DFT results

At the r²SCAN level, Cu2LaNi2 [I4/mmm, tetragonal] shows a nearest-neighbour spacing d(Ni–Ni) of 2.34 Å, a shortest Ni–Cu distance of 2.43 Å and a shortest La–Ni distance of 2.98 Å. According to r²SCAN, Ru2Sn3Ti3 [P-62m, hexagonal] has a shortest Ti–Ru distance of 2.71 Å and a shortest Ru–Sn distance of 2.77 Å. At the r²SCAN level, C2Cr4PZn [P-6m2, hexagonal] shows a shortest Cr–C distance of 1.99 Å, a shortest Cr–P distance of 2.41 Å and a shortest Cr–Zn distance of 2.73 Å. According to r²SCAN, La3Ni3Zn [Cmcm, orthorhombic] has a shortest Ni–Zn distance of 2.53 Å, a nearest-neighbour spacing d(Ni–Ni) of 2.64 Å and a shortest La–Ni distance of 2.87 Å. According to r²SCAN+rVV10, CdRb2Se4Th [P2/m, monoclinic] has a shortest Cd–Se distance of 2.87 Å, a shortest Th–Se distance of 2.92 Å and a shortest Rb–Se distance of 3.36 Å. At the r²SCAN level, AlCo2SbTa2 [I-42d, tetragonal] shows a shortest Ta–Co distance of 2.46 Å, a shortest Co–Al distance of 2.51 Å and a shortest Co–Sb distance of 2.53 Å. According to r²SCAN, C2GeNb3 [P6_3/mmc, hexagonal] has a shortest Nb–C distance of 2.19 Å and a shortest Nb–Ge distance of 2.77 Å. At the r²SCAN+rVV10 level, BiGaSn2 [I-42d, tetragonal] shows a shortest Ga–Sn distance of 2.64 Å and a shortest Sn–Bi distance of 2.94 Å. According to r²SCAN+rVV10, Ag3Cl4K [I-42m, tetragonal] has a shortest Ag–Cl distance of 2.57 Å and a shortest K–Cl distance of 3.12 Å. At the r²SCAN level, AuBaZn [C2/m, monoclinic] shows a shortest Au–Zn distance of 2.63 Å and a shortest Ba–Au distance of 3.34 Å. According to r²SCAN, Ag5Al3 [C2/m, monoclinic] has a shortest Ag–Al distance of 2.75 Å. At the r²SCAN level, B2CoLaRu2 [Cmmm, orthorhombic] shows a shortest Co–B distance of 2.10 Å, a shortest Ru–B distance of 2.21 Å and a nearest-neighbour spacing d(La–La) of 3.01 Å.